F⁻-induced Si–H bond scission in the SiGeSn model cluster Si(SiH3)(SnH3)(OH)–H in water, 3 further explicit waters, etchant at 1 mol/L by PBE0-D3(BJ)/SMD//B3LYP-D4 (remark: this method missed its lab check) → relative Gibbs energy of the pre-reactive complex (25 °C, separated reactants as zero) 17.4 kJ/mol, product-complex free energy at 25 °C, referenced to the free reactants -33.0 kJ/mol
Cu substituting for Ru at the Σ7 (321)[-111] symmetric tilt grain boundary in CsCl-type RuAl, solute coverage of one atom per 1.00 nm² by PBEsol (remark: not checked against measurements) → E_seg,min (from a substitutional site in bulk RuAl, negative if bound) -0.62 eV
surface reaction NH* + O* → OH* + N* on the Si-terminated Mo5Si3(110) surface by harmonic transition-state theory on RPBE//rev-vdW-DF2 → log10 of the forward rate constant in s⁻¹ at 200 °C, per site at unit coverages -5.4, log10 of the forward rate constant in s⁻¹ at 300 °C, per site at unit coverages -2.2, log10 of the forward rate constant in s⁻¹ at 400 °C, per site at unit coverages 0.2, log10 of the reverse rate constant in s⁻¹ at 300 °C, per site at unit coverages 4.6
Cl–Rb pair (neutral atoms, isolated), lowest state identified, atoms colliding head-on, vs. initial relative kinetic energy by scalar-relativistic CCSD(T) (remark: not checked against measurements) → classical turning point at 1 eV 1.966 Å, classical turning point at 3 eV 1.878 Å, classical turning point at 10 eV 1.679 Å, classical turning point at 30 eV 1.390 Å, classical turning point at 100 eV 1.066 Å, classical turning point at 300 eV 0.789 Å
Ti in place of one Al atom 4.7 Å below the Al-terminated θ-CuAl2(001) surface by RPBE on rescaled rev-vdW-DF2 geometries (remark: the same calculation in rev-vdW-DF2 missed its lab check on pure metals) → reaction energy ΔE for host + Ti(s) → Ti-substituted host + Al(s) -0.28 eV
cleavage of hydrogen from surface-bound AlHBr, with AlBr and H both staying adsorbed, on Al3Ta(110) terminated by aluminum by rev-vdW-DF2 (remark: this method missed its lab check; the top lies below the separated reactants or products) → reaction barrier measured from the adsorbed reactant 0.48 eV
hexagonal GaN (P63mc) in which Te substitutes for 2.08% of the N (dopant concentration 9.2×10²⁰ cm⁻³), neutral dopants in a periodic supercell, undoped r2SCAN lattice parameters, without SOC by HSE06 on r2SCAN geometries (remark: this method missed its lab check) → rigid-band blue shift of the absorption edge of the undoped host at the same electron density 1.324 eV, Drude effective mass of the dopant-free host with as many conduction electrons, modelled with rigid bands 0.406 mₑ, unscreened intraband plasma energy ħω_p of the dopant-free host with the Fermi level rigidly shifted to the same electron density 1.76 eV
unimolecular decomposition of NO3(g) to NO2(g) and O(g), parent molecule: the neutral radical of the nitrato ligand by PBE0-D3(BJ)//ωB97X-D3(BJ) (remark: not checked against measurements) → bond strength (BDE, 0 K) 2.22 eV
F on O's site in amorphous In-Ga-Zn oxide (In:Ga:Zn = 1:4:1), at an O site originally bonded to Ga at 1.82 Å, Ga at 1.83 Å, Zn at 2.02 Å by HSE06 (remark: a learned potential made the glass; not checked against measurements; one site in one model; the ion has left its site, so it's more like an interstitial near a neutral vacancy) → transition level ε(+/-) measured down from the CBM -0.18 eV
rutile SnO2, Na_Sn center, defects of charge -3, no scattering by free electrons or holes, mean over crystal directions by r2SCAN + T-matrix and Boltzmann transport (remark: this method missed its lab check on dopants that give free carriers; the defect's scattering is probably a little low; the change in the bonds probably reaches beyond the atoms calculated) → defect concentration for a 10% reduction in lattice thermal conductivity at 300 K 2.1e+19 per cm³, defect concentration for a 50% reduction in lattice thermal conductivity at 300 K 3.1e+20 per cm³
otherwise H-covered Si0.5Ge0.5(001)-2×1, band of the antisymmetric Si-H stretch of SiH3 bonded to Si (4 modes per cell) at the reacting site after the step Si2H6(g) → SiH3* + SiH3* (at the two atoms of one dimer (bare Si and bare Si)), 2.5 nm² cell by r2SCAN+rVV10 (remark: the product may have lower forms) → mean length of the bonds involved in the stretch 1.486 Å, bond-projected interatomic force constant in Cartesian coordinates 16.5 eV/Å²
a-In–Ga–Zn–O with cation ratio In:Ga:Zn = 5:1:3, In atom (bonded to 6 O; 3.88 Å from the defect) at interstitial H (charge -1; as a hydroxyl; nearest metals Zn at 2.6 Å, In at 2.6 Å, Zn at 3.0 Å, In at 3.0 Å and In at 3.2 Å) by HSE06 on r2SCAN geometries (remark: such values missed their lab check, which had only other elements; a learned potential made the glass; it may ionize in a larger cell; metals trap two of the electrons, and in HSE06 such forms are almost never as stable as charge +1; includes a lasting rearrangement of the glass) → quadrupole coupling constant C_Q of ¹¹⁵In -240 MHz